transition-state theory on HSE06-D3(BJ)//r2SCAN+rVV10 predicts that the reaction C6H6O3P* + H* → PhPO3H2 at a full inhibitor layer of phenylphosphonic acid (bound by PhPO3H2 + OH* → PC6H6O3* + H2O; 3.6 per nm²) on amorphous Al₂O₃ with 7.2×10¹⁴ OH/cm² (1.11 nm² surface unit cell) (remark: r2SCAN+rVV10 missed its lab check on layers' densities and losses; one patch of a glass that a learned potential made; the saddle may be that of another motion; the slab has a lower form; with estimated vibrations) has a log10 k_fwd (k_fwd in s⁻¹) at 250 °C of -2.3.
transition-state theory on HSE06-D3(BJ)//r2SCAN+rVV10 gives the reaction C5H13O2Si* + H* → C3H8 + C2H6O2Si* at a full inhibitor layer of trimethoxy(propyl)silane (bound by Si(nPr)(OMe)3 + H* → SiC5H13O2* + CH4O; 2.5 per nm²) on amorphous HfO₂ with 6.7×10¹⁴ OH/cm² (1.19 nm² surface unit cell) (remark: r2SCAN+rVV10 missed its lab check on layers' densities and losses; one patch of a glass that a learned potential made; with estimated vibrations) a log10 k_fwd (k_fwd in s⁻¹) at 250 °C of -7.9.
transition-state theory on rev-vdW-DF2//r2SCAN+rVV10 predicts that the reaction C8H11O3Si* + H* → C8H12O3Si at a full inhibitor layer of trimethoxy(phenyl)silane (bound by SiPh(OMe)3 + H* → SiC8H11O2* + CH4O; 2.1 per nm²) on amorphous SiO₂ with 4.1×10¹⁴ OH/cm² (1.45 nm² surface unit cell) (remark: r2SCAN+rVV10 missed its lab check on layers' densities and losses; one patch of a glass that a learned potential made; the reference surface relaxed to a lower form; the slab has a lower form; with estimated vibrations) has a log10 k_fwd (k_fwd in s⁻¹) at 250 °C of -2.8.
transition-state theory on rev-vdW-DF2//r2SCAN+rVV10 predicts that the reaction C4H10O3P* → C4H9* + HO3P* at a full inhibitor layer of butylphosphonic acid (bound by BuPO3H2 → PC4H10O3* + H*; 3.8 per nm²) on clean (001) surface of C54-type TiSi₂ (1.57 nm² surface unit cell) (remark: r2SCAN+rVV10 missed its lab check on layers' densities and losses; the slab has a lower form; with estimated vibrations) has a log10 k_fwd (k_fwd in s⁻¹) at 250 °C of -13.4.
transition-state theory on rev-vdW-DF2//r2SCAN+rVV10 gives the reaction C4H9S* → C4H9* + S* at a full inhibitor layer of butanethiol (bound by BuSH → C4H9S* + ½ H2; 6.1 per nm²) on bare copper(111) (1.48 nm² surface unit cell) (remark: r2SCAN+rVV10 missed its lab check on layers' densities and losses) a log10 k_fwd (k_fwd in s⁻¹) at 250 °C of -0.5.
transition-state theory on rev-vdW-DF2//r2SCAN+rVV10 predicts that the reaction C4H10N* → C4H9* + HN* at a full inhibitor layer of butylamine (bound by BuNH2 → C4H10N* + ½ H2; 6.1 per nm²) on bare tungsten(110) (1.48 nm² surface unit cell) (remark: r2SCAN+rVV10 missed its lab check on layers' densities and losses; with estimated vibrations) has a log10 k_fwd (k_fwd in s⁻¹) at 250 °C of 1.0.
transition-state theory on optB88-vdW//r2SCAN+rVV10 gives the reaction C3H7O* → C3H6 + O* + H* at a full inhibitor layer of isopropanol (bound by iPrOH → C3H7O* + ½ H2; 3.8 per nm²) on bare ruthenium(0001) (1.57 nm² surface unit cell) (remark: r2SCAN+rVV10 missed its lab check on layers' densities and losses; the saddle may be that of another motion; with estimated vibrations) a log10 k_fwd (k_fwd in s⁻¹) at 250 °C of 4.2.
transition-state theory on optB88-vdW//r2SCAN+rVV10 predicts that the reaction C5H13O3Si* + H* → C5H14O3Si at a full inhibitor layer of trimethoxy(propyl)silane (bound by Si(nPr)(OMe)3 + H* → SiC5H13O2* + CH4O; 1.8 per nm²) on O-terminated TiN(111) with 1 ML O on the sites of the next N layer and H on 1/3 of the O atoms (1.62 nm² surface unit cell) (remark: r2SCAN+rVV10 missed its lab check on layers' densities and losses; with estimated vibrations) has a log10 k_fwd (k_fwd in s⁻¹) at 250 °C of -2.8.
transition-state theory on rev-vdW-DF2//r2SCAN+rVV10 predicts that the reaction C4H10N* → C4H8 + NH2* at a full inhibitor layer of butylamine (bound by BuNH2 → C4H10N* + ½ H2; 5.9 per nm²) on bare Mo(110) (1.54 nm² cell) (remark: r2SCAN+rVV10 missed its lab check on layers' densities and losses; a lower path may exist; with estimated vibrations) has a log10 k_fwd (k_fwd in s⁻¹) at 250 °C of -0.2.
transition-state theory on HSE06-D3(BJ)//r2SCAN+rVV10 predicts that the reaction C4H7O2* + H* → nPrCOOH at a full inhibitor layer of butanoic acid (bound by nPrCOOH + NH2* → C4H7O2* + NH3; 4.3 per nm²) on a-Si₃N₄ with 4.3 NH₂/nm² and 4.3 NH/nm² (1.16 nm² surface unit cell) (remark: r2SCAN+rVV10 missed its lab check on layers' densities and losses; a higher saddle may lie on the way; its edge-sharing tetrahedra may be unusually reactive; one patch of a glass that a learned potential made; the slab has a lower form; with estimated vibrations) has a log10 k_fwd (k_fwd in s⁻¹) at 250 °C of -12.1.